Computed values

formula, space group, method, result
Ir2NiBa3O9, P6_3/mmc, HSE, calculated smallest valence-to-conduction band separation at the same k-point 0.84 eV
C12H14N2O2S4, P21/c, r2SCAN+rVV10, calculated smallest valence-to-conduction band separation at the same k-point 1.47 eV
Mn2TlKBr6, C2/c, r2SCAN+U+rVV10, calculated smallest valence-to-conduction band separation at the same k-point 3.54 eV; bandgap calculated with spin–orbit coupling (SOC) 3.36 eV
ZnBa3Ge2O8, P-3m1, HSE, calculated smallest valence-to-conduction band separation at the same k-point 5.30 eV; bandgap calculated with spin–orbit coupling (SOC) 5.14 eV
cadmium tetraiodomercurate(II), P-4m2, HSE, calculated smallest valence-to-conduction band separation at the same k-point 2.48 eV; bandgap calculated with spin–orbit coupling (SOC) 2.14 eV; calculated lowest direct energy gap with spin–orbit effects 2.14 eV
Nb2Lu2O7, Fd-3m, HSE, calculated smallest valence-to-conduction band separation at the same k-point 1.45 eV
Zr3I2Br4, P3m1, HSE, calculated smallest valence-to-conduction band separation at the same k-point 1.61 eV; bandgap calculated with spin–orbit coupling (SOC) 0.72 eV; calculated lowest direct energy gap with spin–orbit effects 1.53 eV
IrPdF6, R-3, HSE, calculated smallest valence-to-conduction band separation at the same k-point 2.04 eV